First-principles data

formula  symmetry  case  method  remark  result
Si(001)-(2×1)-H surface  -  reaction H* + H* → H2(g) (recombinative desorption; both atoms leave one Si atom) with both atoms from the first of two neighbouring top atoms that aren't dimerised (SiH-H and SiH-H), 2.36 nm² supercell  transition-state theory on RPBE//r2SCAN+rVV10  r2SCAN+rVV10 missed its lab check on barriers  log10 of k in 1/s for the activated step at a temperature of 400 °C 0.0; log10 of k in 1/s for the activated step at a temperature of 600 °C 3.1; log10 of k in 1/s for the activated step at a temperature of 800 °C 5.1; log10 of k in 1/s for the activated step at a temperature of 1000 °C 6.4
copper (Cu)  No. 225  lanthanum on the copper sublattice at the γus configuration for (111) slip by 1/6[11-2]  PBEsol on r2SCAN geometries  not checked against measurements  segregation energy at the site closest to the fault plane (negative = bound) -0.308 eV
amorphous oxide of In and Zn in the atomic ratio 1:3  -  O atom (bonded to 4 Zn; 3.58 Å from the defect) at interstitial H (charge -1; as H on metal; nearest metals Zn at 1.7 Å, Zn at 1.7 Å, In at 2.6 Å, Zn at 2.8 Å and Zn at 3.0 Å)  HSE06 on r2SCAN geometries  such values missed their lab check; a learned potential made the glass; usually not the lowest form at this charge; includes a lasting rearrangement of the glass  ¹⁷O NMR quadrupolar coupling parameter C_Q 2.27 MHz
the gas-phase reaction [Mg(NMe2)2]2 → 2 Mg(NMe2)2  -  -  a collision-limit estimate on ωB97M-V//PBE0-D3(BJ)  not checked against measurements  upper-bound log10 k(p→∞) at 200 °C, with k in s⁻¹ -8.5; upper-bound log10 k(p→∞) at 300 °C, with k in s⁻¹ -3.7; upper-bound log10 k(p→∞) at 400 °C, with k in s⁻¹ -0.3
amorphous Al₂O₃ surface with an OH density of 7.2 nm⁻²  -  reaction MoCl5 → MoCl4* + Cl* at a full inhibitor layer of hexanethiol (bound by HexSH + OH* → C6H13S* + H2O; 4.5 per nm²), less one molecule per cell,, 1.11 nm² supercell, gas pressure 10 Pa  transition-state theory on r2SCAN+rVV10  not checked against measurements; in the adsorbed product the ligand only bridges to the surface; one patch of a glass that a learned potential made; the product can fall back, so it assumes a further step that takes 1 s; the slab has a lower form; the top may be a constrained point on the way into the layer; with estimated vibrations  common logarithm of the net per-site reaction rate in s⁻¹ at 250 °C, competition from other reactions ignored -12.0; common logarithm of the net per-site reaction rate in s⁻¹ at 400 °C, competition from other reactions ignored -12.4; common logarithm of the net per-site reaction rate in s⁻¹ at 550 °C, competition from other reactions ignored -12.7
Ru(PF3)5 adsorbed on Ru(0001)  -  -  RPBE//rev-vdW-DF2  the same calculation in rev-vdW-DF2 missed its lab check  adsorption energy E_ads (negative = bound) 0.42 eV; E_f (vs. Ru(s), HF(g), PH₃(g), H₂(g)) -6.25 eV
the gas-phase dissociative electron attachment e⁻ + GeF4(py) → GeF3(py) + F⁻  -  py: pyridine  B2GP-PLYP-D3(BJ)//ωB97X-D3(BJ)  not checked against measurements  thermochemical threshold at 0 K 2.06 eV
the reaction RhCl3* + SiCl3* → RhCl2* + SiCl4* on Si-terminated MnP-type RhSi(011) (axes b < a < c)  -  -  RPBE//rev-vdW-DF2  further bonds break past the saddle  ΔE‡ from the separately adsorbed reactants 1.19 eV
gaseous GaMe2(nPr)  -  name: dimethyl(propyl)gallium  binary-encounter-Bethe (BEB) theory on Hartree-Fock orbitals with an ωB97M-V threshold  not checked against measurements  σ_max (total electron-impact ionization) 17.3 Å²; E(σ_max) for electron-impact ionization 74 eV
reaction TiH₂F₂(g) + e⁻ → TiH₂F(g) + F⁻(g)  -  -  CCSD(T)//ωB97X-D3(BJ)  not checked against measurements  thermochemical threshold at 0 K 2.85 eV
clean RuAl(110)  -  N atom (in C8H24N4Ta; bonded to 2 C and Ta; N-C 1.45 to 1.46 Å, N-Ta 2.01 Å) of reacted Ta(NMe2)5 (split into C8H24N4Ta (on Al and Ru), C2H5N (on Al and Ru) and H (on Ru)), θ = 1.00 nm⁻²  r2SCAN on r2SCAN+rVV10 geometries  other products may be lower  ground-state Bader charge of N -1.24 e; N Bader charge (core-hole state, incl. hole charge) -1.18 e; increase in the adsorbate's Bader electron population with the core hole (an overestimate of the charge transfer) 0.78
palladium adatom on cobalt (0001)  -  -  r2SCAN+rVV10  this method missed its lab check on barriers  lowest-barrier direction's hop activation energy 0.109 eV
the aqueous cleavage of the Si-Si bond of SiH3-SiH3 (a cluster model of silicon) by water (helped by F⁻)  -  3 further explicit waters, etchant at 1 mol/L, direct path with no adduct  r2SCAN-D4/SMD//B3LYP-D4  this method missed its lab check; rough, as its top isn't a saddle  Gibbs free energy barrier at 25 °C (largest rise from the reactants or any preceding minimum) 109.9 kJ/mol; base-10 logarithm of the per-bond Eyring rate in s⁻¹ at 25 °C and an etchant concentration of 1 mol L⁻¹ -6.5
Si adatom on the mixed Hf/Si-terminated HfSi(001) surface (FeB structure)  -  unreconstructed, termination with the lowest surface energy  r2SCAN + transition-state theory with r2SCAN vibrations  this method missed its lab check on pure metals' adatoms; this ideal face wouldn't be stable in equilibrium  log10 of the defect diffusivity along [010] in cm²/s at 300 °C -14.3
amorphous InGaZnO₄ (a-InGaZnO₄)  -  Ga atom (bonded to 4 O; 3.81 Å from the defect) at an O vacancy (charge 0; the missing O was bonded to 2 Ga and 1 Zn; nearest metals Ga at 2.3 Å, Zn at 2.7 Å, Ga at 3.1 Å, Ga at 3.2 Å and Zn at 3.5 Å)  r²SCAN  such values missed their lab check; a learned potential made the glass; includes a lasting rearrangement of the glass  ⁷¹Ga quadrupole coupling constant (C_Q) 11.3 MHz; quadrupole asymmetry parameter η 0.70
perovskite cell of 8 SrHfO₃ units with co-substitution of 1 Hf by Ta and 1 O by N  -  lowest-energy config. found, stress σ = 0, s.g. P1  r2SCAN+rVV10  not checked against measurements  average Sr bond length 2.702 angstrom; shortest Sr bond length 2.492 angstrom; effective coordination number of Sr 8.5; maximum strontium offset with respect to its site in the ideal structure 0.17 angstrom; average Hf bond length 2.078 angstrom; shortest Hf bond length 2.060 angstrom